{"formula": "gallium zinc oxide (amorphous, 5 Ga per 1 Zn)", "case": "O vacancy holding one H (charge 0; as H on metal; the missing O was bonded to 3 Ga; nearest metals Ga at 2.0 Å, Ga at 2.0 Å, Ga at 2.1 Å, Ga at 3.2 Å and Ga at 3.4 Å)", "xc": "HSE06 on r2SCAN geometries", "remark": "not checked against measurements; a learned potential made the glass; it may ionize in a larger cell; this form is never the stable one in HSE06", "standard deviation of the whole ESR pattern from In, Ga and H hyperfine splittings [mT]": 176.9, "standard deviation of the whole ESR pattern from In, Ga and H hyperfine splittings (without the nucleus that adds most) [mT]": 14.2, "participation ratio of the spin (as a share of a cell of about 170 atoms)": 0.020}
{"formula": "In-Ga-Zn oxide (amorphous, 2:3:1 metal atomic ratio)", "case": "O vacancy (charge +1; the missing O was bonded to 1 In and 2 Ga; nearest metals In at 1.4 Å, Ga at 2.0 Å, Ga at 2.4 Å, In at 3.3 Å and Zn at 3.5 Å)", "xc": "r²SCAN", "remark": "not checked against measurements; a learned potential made the glass; this form is never the stable one in HSE06", "standard deviation of the whole ESR pattern from In, Ga and H hyperfine splittings [mT]": 138.0, "standard deviation of the whole ESR pattern from In, Ga and H hyperfine splittings (without the nucleus that adds most) [mT]": 53.5, "participation ratio of the spin (as a share of a cell of about 170 atoms)": 0.046}
{"formula": "indium gallium oxide (amorphous, 1 In per 5 Ga)", "case": "O vacancy with one H 2.8 Å away (charge 0; as H on metal; the missing O was bonded to 1 In and 2 Ga; the metals nearest to the vacant site are Ga at 2.1 Å, In at 2.2 Å, Ga at 2.6 Å, In at 2.8 Å and Ga at 3.2 Å)", "xc": "HSE06 on r2SCAN geometries", "remark": "not checked against measurements; a learned potential made the glass; this form is never the stable one in HSE06", "standard deviation of the whole ESR pattern from In, Ga and H hyperfine splittings [mT]": 493.0, "standard deviation of the whole ESR pattern from In, Ga and H hyperfine splittings (without the nucleus that adds most) [mT]": 64.5, "participation ratio of the spin (as a share of a cell of about 180 atoms)": 0.031}
{"formula": "gallium zinc oxide (amorphous, 1 Ga per 1 Zn)", "case": "O vacancy holding one H (charge 0; as H on metal; the missing O was bonded to 1 Ga and 3 Zn; nearest metals Zn at 1.8 Å, Ga at 1.9 Å, Zn at 1.9 Å, Zn at 2.0 Å and Zn at 3.7 Å)", "xc": "LAK on r2SCAN geometries", "remark": "not checked against measurements; a learned potential made the glass; it may ionize in a larger cell; this form is never the stable one in HSE06", "standard deviation of the whole ESR pattern from In, Ga and H hyperfine splittings [mT]": 4.2, "standard deviation of the whole ESR pattern from In, Ga and H hyperfine splittings (without the nucleus that adds most) [mT]": 3.0, "participation ratio of the spin (as a share of a cell of about 160 atoms)": 0.045}
{"formula": "reduced-density amorphous InGaZnO4 (ρ = 5.24 g cm⁻³)", "case": "O vacancy with one H 3.8 Å away (charge 0; as H on metal; the missing O was bonded to 1 In and 2 Zn; the metals nearest to the vacant site are Zn at 1.8 Å, In at 1.9 Å, Zn at 2.1 Å, Zn at 2.5 Å and Zn at 3.2 Å)", "xc": "LAK on r2SCAN geometries", "remark": "not checked against measurements; a learned potential made the glass; this form is never the stable one in HSE06", "standard deviation of the whole ESR pattern from In, Ga and H hyperfine splittings [mT]": 95.9, "standard deviation of the whole ESR pattern from In, Ga and H hyperfine splittings (without the nucleus that adds most) [mT]": 9.1, "participation ratio of the spin (as a share of a cell of about 170 atoms)": 0.056}
{"formula": "In-Ga-Zn oxide (amorphous, 4:1:1 metal atomic ratio)", "case": "O vacancy with one H 4.2 Å away (charge 0; as H on metal; the missing O was bonded to 1 In and 2 Ga; the metals nearest to the vacant site are In at 1.9 Å, Zn at 2.0 Å, In at 2.4 Å, In at 2.5 Å and Ga at 3.4 Å)", "xc": "r²SCAN", "remark": "not checked against measurements; a learned potential made the glass; the structure isn't a minimum in HSE06; this form is never the stable one in HSE06", "standard deviation of the whole ESR pattern from In, Ga and H hyperfine splittings [mT]": 355.0, "standard deviation of the whole ESR pattern from In, Ga and H hyperfine splittings (without the nucleus that adds most) [mT]": 6.1, "participation ratio of the spin (as a share of a cell of about 170 atoms)": 0.044}
{"formula": "amorphous In-Ga-Zn oxide (In:Ga:Zn = 2:1:1)", "case": "O vacancy holding one H (charge 0; as H on metal; the missing O was bonded to 2 In and 1 Ga; nearest metals In at 1.7 Å, Ga at 2.0 Å, In at 2.2 Å, Zn at 3.8 Å and In at 3.9 Å)", "xc": "LAK on r2SCAN geometries", "remark": "not checked against measurements; a learned potential made the glass; it may ionize in a larger cell; this form is never the stable one in HSE06", "standard deviation of the whole ESR pattern from In, Ga and H hyperfine splittings [mT]": 303.6, "standard deviation of the whole ESR pattern from In, Ga and H hyperfine splittings (without the nucleus that adds most) [mT]": 190.0, "participation ratio of the spin (as a share of a cell of about 170 atoms)": 0.055}
{"formula": "gallium zinc oxide (amorphous, 1 Ga per 5 Zn)", "case": "O vacancy with one H 2.4 Å away (charge 0; as H on metal; the missing O was bonded to 1 Ga and 3 Zn; the metals nearest to the vacant site are Ga at 1.7 Å, Zn at 2.1 Å, Zn at 2.1 Å, Zn at 2.5 Å and Ga at 3.2 Å)", "xc": "LAK on r2SCAN geometries", "remark": "not checked against measurements; a learned potential made the glass; this form is never the stable one in HSE06", "standard deviation of the whole ESR pattern from In, Ga and H hyperfine splittings [mT]": 90.0, "standard deviation of the whole ESR pattern from In, Ga and H hyperfine splittings (without the nucleus that adds most) [mT]": 1.1, "participation ratio of the spin (as a share of a cell of about 150 atoms)": 0.039}
{"formula": "gallium zinc oxide (amorphous, 1 Ga per 2 Zn)", "case": "O vacancy holding one H (charge 0; as H on metal; the missing O was bonded to 4 Zn; nearest metals Zn at 1.5 Å, Zn at 1.6 Å, Zn at 1.8 Å, Zn at 2.4 Å and Zn at 3.5 Å)", "xc": "HSE06 on r2SCAN geometries", "remark": "not checked against measurements; a learned potential made the glass; this form is never the stable one in HSE06", "standard deviation of the whole ESR pattern from In, Ga and H hyperfine splittings [mT]": 5.1, "standard deviation of the whole ESR pattern from In, Ga and H hyperfine splittings (without the nucleus that adds most) [mT]": 1.3, "participation ratio of the spin (as a share of a cell of about 160 atoms)": 0.047}
{"formula": "In-Ga-Zn oxide (amorphous, 1:4:1 metal atomic ratio)", "case": "O vacancy holding one H (charge 0; with one electron trapped on metals)", "xc": "LAK on r2SCAN geometries", "remark": "not checked against measurements; a learned potential made the glass; such forms are almost never the stable ones; most sites may ionize in a larger cell; some sites aren't minima in HSE06; some sites have a separate and much higher structure than the next lower charge's", "standard deviation of the whole ESR pattern from In, Ga and H hyperfine splittings (mean over 21 sites) [mT]": 216.6, "standard deviation of the whole ESR pattern from In, Ga and H hyperfine splittings (lowest of 21 sites) [mT]": 49.9, "standard deviation of the whole ESR pattern from In, Ga and H hyperfine splittings (highest of 21 sites) [mT]": 787.5, "scatter (1σ) of the standard deviation of the whole ESR pattern from In, Ga and H hyperfine splittings (over 21 sites) [mT]": 223.8}
{"formula": "indium zinc oxide (amorphous, 1 In per 2 Zn)", "case": "O vacancy holding one H (charge 0; as H on metal; the missing O was bonded to 1 In and 3 Zn; nearest metals Zn at 2.0 Å, Zn at 2.3 Å, Zn at 2.3 Å, In at 2.4 Å and Zn at 2.7 Å)", "xc": "LAK on r2SCAN geometries", "remark": "not checked against measurements; a learned potential made the glass; it may ionize in a larger cell; this form is never the stable one in HSE06", "standard deviation of the whole ESR pattern from In, Ga and H hyperfine splittings [mT]": 5.0, "standard deviation of the whole ESR pattern from In, Ga and H hyperfine splittings (without the nucleus that adds most) [mT]": 4.2, "participation ratio of the spin (as a share of a cell of about 160 atoms)": 0.051}